Simulation summary

a-In–Ga–Zn–O with cation ratio In:Ga:Zn = 2:1:1, In atom (bonded to 6 O; 3.91 Å from the defect) at an O vacancy (charge +2; the missing O was bonded to 2 Ga and 1 Zn; nearest metals Ga at 1.8 Å, Zn at 1.9 Å, Ga at 2.7 Å, Ga at 2.7 Å and Ga at 3.4 Å) / r2SCAN (remark: such values missed their lab check, which had only other elements; a learned potential made the glass) / quadrupole coupling C_Q of ¹¹⁵In: -141 MHz / field-gradient asymmetry η: 0.08
amorphous In-Ga oxide (In:Ga = 1:1), In atom (neighbours O at 2.08, 2.12, 2.16, 2.19 and 2.23 Å; nearest metal In at 3.23 Å; 3.54 Å from the defect) at an O vacancy (charge +2; the missing O was bonded to 3 In and 1 Ga; nearest metals In at 2.0 Å, In at 2.1 Å, Ga at 2.3 Å, In at 2.5 Å and Ga at 3.3 Å) / r2SCAN (remark: such values missed their lab check, which had only other elements; a learned potential made the glass) / quadrupole coupling C_Q of ¹¹⁵In: 123 MHz / field-gradient asymmetry η: 0.71
amorphous In-Ga-Zn oxide (In:Ga:Zn = 4:2:3), In atom (bonded to 5 O; 3.97 Å from the defect) at an O vacancy holding two H (charge 0; as two H on metals; the missing O was bonded to 1 In, 1 Ga and 2 Zn; nearest metals Ga at 1.6 Å, Zn at 1.9 Å, In at 2.5 Å, Zn at 2.7 Å and Zn at 3.4 Å) / LAK on r2SCAN geometries (remark: such values missed their lab check, which had only other elements; a learned potential made the glass) / quadrupole coupling C_Q of ¹¹⁵In: -198 MHz
a-In–Ga–Zn–O with cation ratio In:Ga:Zn = 3:1:1, In atom (bonded to 5 O; 3.14 Å from the defect) at an O vacancy holding one H (charge +1; as H on metal; the missing O was bonded to 2 In, 1 Ga and 1 Zn; nearest metals Ga at 1.8 Å, Zn at 2.3 Å, In at 2.6 Å, In at 2.9 Å and In at 3.1 Å) / r2SCAN (remark: such values missed their lab check, which had only other elements; a learned potential made the glass) / quadrupole coupling C_Q of ¹¹⁵In: 327 MHz / field-gradient asymmetry η: 0.45
indium zinc oxide (amorphous, 1 In per 1 Zn), In atom (bonded to 4 O and 1 H; to 5 O without the defect; 1.99 Å from the defect) at an O vacancy holding one H (charge +1; as H on metal; the missing O was bonded to 2 In and 2 Zn; nearest metals Zn at 1.9 Å, In at 2.1 Å, In at 2.2 Å, Zn at 2.3 Å and Zn at 3.0 Å) / LAK on r2SCAN geometries (remark: such values missed their lab check, which had only other elements; a learned potential made the glass) / quadrupole coupling C_Q of ¹¹⁵In: -151 MHz
amorphous In-Ga oxide (In:Ga = 3:1), In atom (neighbours O at 2.10, 2.13, 2.14, 2.22 and 2.24 Å; H at 1.97 Å; nearest metal In at 3.15 Å; 1.97 Å from the defect) at an O vacancy holding one H (charge +1; as H on metal; the missing O was bonded to 3 In; nearest metals In at 2.2 Å, In at 2.5 Å, In at 2.6 Å, In at 2.8 Å and Ga at 3.0 Å) / r2SCAN (remark: such values missed their lab check, which had only other elements; a learned potential made the glass) / quadrupole coupling C_Q of ¹¹⁵In: -88 MHz / field-gradient asymmetry η: 0.81
a-In–Ga–Zn–O with cation ratio In:Ga:Zn = 10:1:1, In atom (bonded to 5 O at 2.06 to 2.28 Å), pristine structure from quench run 6 / HSE06 on r2SCAN geometries (remark: such values missed their lab check, which had only other elements; a learned potential made the glass) / quadrupole coupling C_Q of ¹¹⁵In: 182 MHz
a-In–Ga–Zn–O with cation ratio In:Ga:Zn = 3:1:2, In atom (bonded to 4 O; to 6 O without the defect; 2.69 Å from the defect) at an O vacancy (charge 0; the missing O was bonded to 2 In, 1 Ga and 1 Zn; nearest metals In at 1.7 Å, Ga at 1.8 Å, In at 2.7 Å, Zn at 2.7 Å and Ga at 3.6 Å) / HSE06 on r2SCAN geometries (remark: such values missed their lab check, which had only other elements; a learned potential made the glass) / quadrupole coupling C_Q of ¹¹⁵In: -339 MHz
amorphous In2O3 (a-In2O3), In atom (bonded to 6 O; 3.41 Å from the defect) at an O vacancy (charge +2; the missing O was bonded to 3 In; nearest metals In at 2.1 Å, In at 2.2 Å, In at 2.5 Å, In at 3.4 Å and In at 3.8 Å) / LAK on r2SCAN geometries (remark: such values missed their lab check, which had only other elements; a learned potential made the glass) / quadrupole coupling C_Q of ¹¹⁵In: 202 MHz
a-In–Ga–Zn–O with cation ratio In:Ga:Zn = 3:2:1, In atom (bonded to 5 O; to 6 O without the defect; 2.28 Å from the defect) at an O vacancy (charge +2; the missing O was bonded to 3 In; nearest metals In at 2.0 Å, In at 2.3 Å, In at 2.4 Å, Ga at 3.1 Å and Ga at 3.4 Å) / LAK on r2SCAN geometries (remark: such values missed their lab check, which had only other elements; a learned potential made the glass) / quadrupole coupling C_Q of ¹¹⁵In: -188 MHz
amorphous InGaZnO4 (a-InGaZnO4), In atom (bonded to 6 O; 3.56 Å from the defect) at an O vacancy with one H 2.3 Å away (charge +1; as H on metal; the missing O was bonded to 1 In, 1 Ga and 2 Zn; the metals nearest to the vacant site are Ga at 2.0 Å, Zn at 2.2 Å, Zn at 2.4 Å, In at 3.0 Å and Ga at 3.1 Å) / HSE06 on r2SCAN geometries (remark: such values missed their lab check, which had only other elements; a learned potential made the glass) / quadrupole coupling C_Q of ¹¹⁵In: -110 MHz
amorphous In-Zn oxide (In:Zn = 1:2), In atom (with a share of the trapped electrons; neighbours O at 2.06, 2.18 and 2.23 Å; nearest metal Zn at 2.64 Å; 1.6 Å from the defect) at an O vacancy with one H 4.2 Å away (charge -1; as H on metal; the missing O was bonded to 2 In and 2 Zn; the metals nearest to the vacant site are In at 1.6 Å, Zn at 2.0 Å, Zn at 2.5 Å, In at 3.1 Å and Zn at 3.3 Å) / HSE06 on r2SCAN geometries (remark: such values missed their lab check, which had only other elements; a learned potential made the glass; it may ionize in a larger cell; metals trap two of the electrons, and in HSE06 such forms are almost never as stable as charge +1) / quadrupole coupling C_Q of ¹¹⁵In: 363 MHz / field-gradient asymmetry η: 0.69
amorphous In-Ga-Zn oxide (In:Ga:Zn = 2:1:2), In atom (bonded to 6 O; to 5 O without the defect; 3.02 Å from the defect) at interstitial H (charge +1; as a hydroxyl; nearest metals In at 2.6 Å, Zn at 2.7 Å, In at 2.7 Å, Ga at 2.7 Å and In at 3.0 Å) / LAK on r2SCAN geometries (remark: such values missed their lab check, which had only other elements; a learned potential made the glass) / quadrupole coupling C_Q of ¹¹⁵In: -337 MHz
a-In–Ga–Zn–O with cation ratio In:Ga:Zn = 4:1:1, In atom (bonded to 6 O at 2.13 to 2.35 Å) (the lower in coupling of 2 such), pristine structure from quench run 5 / r2SCAN (remark: such values missed their lab check, which had only other elements; a learned potential made the glass; the sign means little, as η is near 1) / quadrupole coupling C_Q of ¹¹⁵In: 193 MHz / field-gradient asymmetry η: 0.97
amorphous In-Ga-Zn oxide (In:Ga:Zn = 5:1:6), In atom (bonded to 5 O; 2.70 Å from the defect) at interstitial H (charge -1; as a hydroxyl; nearest metals Zn at 2.4 Å, Zn at 2.4 Å, In at 2.6 Å, In at 2.7 Å and Ga at 3.1 Å) / LAK on r2SCAN geometries (remark: such values missed their lab check, which had only other elements; a learned potential made the glass; it may ionize in a larger cell; metals trap two of the electrons, and in HSE06 such forms are almost never as stable as charge +1; the sign means little, as η is near 1) / quadrupole coupling C_Q of ¹¹⁵In: -252 MHz
indium gallium oxide (amorphous, 2 In per 1 Ga), In atom (bonded to 5 O; 2.93 Å from the defect) at an O vacancy holding two H (charge +2; as one H on metal and a hydroxyl; the missing O was bonded to 1 In and 2 Ga; nearest metals Ga at 2.0 Å, Ga at 2.1 Å, In at 2.4 Å, In at 3.0 Å and Ga at 3.7 Å) / r2SCAN (remark: such values missed their lab check, which had only other elements; a learned potential made the glass) / quadrupole coupling C_Q of ¹¹⁵In: 163 MHz / field-gradient asymmetry η: 0.79
a-In–Ga–Zn–O with cation ratio In:Ga:Zn = 5:1:3, In atom (bonded to 5 O and 1 H; to 6 O without the defect; 2.11 Å from the defect) at an O vacancy holding one H (charge -1; as H on metal; the missing O was bonded to 2 In, 1 Ga and 1 Zn; nearest metals Ga at 1.8 Å, In at 2.1 Å, In at 2.2 Å, Zn at 2.2 Å and In at 3.5 Å) / HSE06 on r2SCAN geometries (remark: such values missed their lab check, which had only other elements; a learned potential made the glass; it may ionize in a larger cell; metals trap two of the electrons, and in HSE06 such forms are almost never as stable as charge +1) / quadrupole coupling C_Q of ¹¹⁵In: 78 MHz
indium zinc oxide (amorphous, 5 In per 1 Zn), In atom (bonded to 5 O; 2.38 Å from the defect) at an O vacancy (charge +2; the missing O was bonded to 4 In; nearest metals In at 2.4 Å, In at 2.4 Å, In at 2.6 Å, In at 2.7 Å and In at 3.6 Å) / HSE06 on r2SCAN geometries (remark: such values missed their lab check, which had only other elements; a learned potential made the glass; the sign means little, as η is near 1) / quadrupole coupling C_Q of ¹¹⁵In: -257 MHz
amorphous In-Zn oxide (In:Zn = 2:1), In atom (bonded to 5 O; 2.49 Å from the defect) at an O vacancy holding one H (charge -1; as H on metal; the missing O was bonded to 2 In and 2 Zn; nearest metals Zn at 2.1 Å, Zn at 2.2 Å, In at 2.5 Å, In at 2.5 Å and In at 3.2 Å) / r2SCAN (remark: such values missed their lab check, which had only other elements; a learned potential made the glass; the structure isn't a minimum in HSE06; it may ionize in a larger cell; metals trap two of the electrons, and in HSE06 such forms are almost never as stable as charge +1; includes a lasting rearrangement of the glass) / quadrupole coupling C_Q of ¹¹⁵In: 242 MHz / field-gradient asymmetry η: 0.65
indium gallium oxide (amorphous, 1 In per 2 Ga), In atom (bonded to 5 O; to 6 O without the defect; 3.51 Å from the defect) at an O vacancy (charge +2; the missing O was bonded to 2 Ga; nearest metals Ga at 2.2 Å, Ga at 2.7 Å, Ga at 2.9 Å, In at 3.4 Å and In at 3.5 Å) / r2SCAN (remark: such values missed their lab check, which had only other elements; a learned potential made the glass) / quadrupole coupling C_Q of ¹¹⁵In: 279 MHz / field-gradient asymmetry η: 0.17
amorphous In-Ga-Zn oxide (In:Ga:Zn = 1:1:2), In atom (bonded to 6 O; 3.15 Å from the defect) at an O vacancy holding two H (charge 0; as two H on metals; the missing O was bonded to 1 Ga and 2 Zn; nearest metals Ga at 1.9 Å, Zn at 1.9 Å, Zn at 2.1 Å, Zn at 3.1 Å and Ga at 3.3 Å) / HSE06 on r2SCAN geometries (remark: such values missed their lab check, which had only other elements; a learned potential made the glass; the sign means little, as η is near 1) / quadrupole coupling C_Q of ¹¹⁵In: 140 MHz
amorphous In-Ga-Zn oxide (In:Ga:Zn = 2:3:1), In atom (bonded to 5 O at 2.00 to 2.35 Å), defect-free, quenched sample 4 / r2SCAN (remark: such values missed their lab check, which had only other elements; a learned potential made the glass) / quadrupole coupling C_Q of ¹¹⁵In: -294 MHz / field-gradient asymmetry η: 0.64
a-In–Ga–Zn–O with cation ratio In:Ga:Zn = 1:2:1, In atom (bonded to 5 O; 3.99 Å from the defect) at an O vacancy (charge 0; the missing O was bonded to 1 In, 1 Ga and 1 Zn; nearest metals Ga at 1.7 Å, In at 1.8 Å, Zn at 1.9 Å, Ga at 3.7 Å and In at 4.0 Å) / HSE06 on r2SCAN geometries (remark: such values missed their lab check, which had only other elements; a learned potential made the glass) / quadrupole coupling C_Q of ¹¹⁵In: -256 MHz
a-In–Ga–Zn–O with cation ratio In:Ga:Zn = 1:3:6, In atom (bonded to 6 O at 2.10 to 2.36 Å), pristine structure from quench run 8 / HSE06 on r2SCAN geometries (remark: such values missed their lab check, which had only other elements; a learned potential made the glass; the sign means little, as η is near 1) / quadrupole coupling C_Q of ¹¹⁵In: -200 MHz